With the RPA on a reaction (on r2SCAN's orbitals, with some energies from r2SCAN), we obtain for Ta6Nb4O7 (space group P4/mmm) (reaction: uptake_O2) (remark: from its rivals) a RPA energy release (−ΔE) for the O₂ uptake reaction of 8.49 eV per molecule.